crystal	symmetry	theory	result
Ba4CaMg3	Pmmm	r²SCAN	resistivity times mean free path along worst axis 63.9 ×10⁻¹⁶ Ω m²
AlGe2Y5	I4/mcm	r²SCAN	resistivity times mean free path along worst axis 60.8 ×10⁻¹⁶ Ω m²
Ba3Pt2Sr2	C2/m	r²SCAN	resistivity times mean free path along worst axis 69.5 ×10⁻¹⁶ Ω m²; spin polarisation of current 16 %
Ba8P2Pd	C2/m	r²SCAN	resistivity times mean free path along worst axis 253 ×10⁻¹⁶ Ω m²
BaCa2Sr4	C2/m	r²SCAN	resistivity times mean free path along worst axis 326 ×10⁻¹⁶ Ω m²
In2Mn3O8	P-1	r²SCAN+U	resistivity times mean free path along worst axis 198 ×10⁻¹⁶ Ω m²; spin polarisation of current 100 %
LiSr8	I4/mmm	r²SCAN	resistivity times mean free path along worst axis 64.1 ×10⁻¹⁶ Ω m²
Ba6IrN	C2/m	r²SCAN+rVV10	resistivity times mean free path along worst axis 137 ×10⁻¹⁶ Ω m²
Ba4PtRh	C2/c	r²SCAN+rVV10	resistivity times mean free path along worst axis 66.4 ×10⁻¹⁶ Ω m²
Ba3Ga4Mg2	C2/m	r²SCAN	resistivity times mean free path along worst axis 71.5 ×10⁻¹⁶ Ω m²
La4P2Sb	Cmcm	r²SCAN+rVV10	resistivity times mean free path along worst axis 90.9 ×10⁻¹⁶ Ω m²
La2VN3	C2/c	r²SCAN	resistivity times mean free path along worst axis 108 ×10⁻¹⁶ Ω m²
AgBa6Bi2I3	C2/m	r²SCAN+rVV10	resistivity times mean free path along worst axis 213 ×10⁻¹⁶ Ω m²
Sr2MgGa2	P4/mbm	r²SCAN	resistivity times mean free path along worst axis 21.8 ×10⁻¹⁶ Ω m²; spin polarisation of current 5 %
Ca3Co2La4	C2/m	r²SCAN	resistivity times mean free path along worst axis 61.1 ×10⁻¹⁶ Ω m²
Y3RhN	Cmcm	r²SCAN	resistivity times mean free path along worst axis 255 ×10⁻¹⁶ Ω m²
MgSr4Zn2	R-3m	r²SCAN	resistivity times mean free path along worst axis 50.1 ×10⁻¹⁶ Ω m²
MoNiAsO	Pmmn	r²SCAN	resistivity times mean free path along worst axis 39.7 ×10⁻¹⁶ Ω m²
BCCl3La3	P-1	r²SCAN	resistivity times mean free path along worst axis 581 ×10⁻¹⁶ Ω m²
NSc3Si	Cmcm	r²SCAN	resistivity times mean free path along worst axis 60.7 ×10⁻¹⁶ Ω m²
Zr2CuSi	P21/m	r²SCAN	resistivity times mean free path along worst axis 46.8 ×10⁻¹⁶ Ω m²
CaLaC	C2/m	r²SCAN	resistivity times mean free path along worst axis 84.8 ×10⁻¹⁶ Ω m²
FeLa4Mg3	P4/mmm	r²SCAN	resistivity times mean free path along worst axis 51.2 ×10⁻¹⁶ Ω m²
AlLaSr	Cmcm	r²SCAN	resistivity times mean free path along worst axis 61.6 ×10⁻¹⁶ Ω m²
AlSr2	I4/mmm	r²SCAN	resistivity times mean free path along worst axis 115 ×10⁻¹⁶ Ω m²
Ba2Ir2SnSi	P4mm	r²SCAN+rVV10	resistivity times mean free path along worst axis 91.7 ×10⁻¹⁶ Ω m²
Al2Ge2Y3	Immm	r²SCAN	resistivity times mean free path along worst axis 101 ×10⁻¹⁶ Ω m²
AgBaCa	I4mm	r²SCAN	resistivity times mean free path along worst axis 32.1 ×10⁻¹⁶ Ω m²; spin polarisation of current -8 %
BaFeC	P4/nmm	r²SCAN+rVV10	resistivity times mean free path along worst axis 106 ×10⁻¹⁶ Ω m²
CuLaSr	Pmma	r²SCAN	resistivity times mean free path along worst axis 68.1 ×10⁻¹⁶ Ω m²
CuFS	P-1	r²SCAN	resistivity times mean free path along worst axis 77.6 ×10⁻¹⁶ Ω m²
Ba6P2Pt	C2/m	r²SCAN+rVV10	resistivity times mean free path along worst axis 216 ×10⁻¹⁶ Ω m²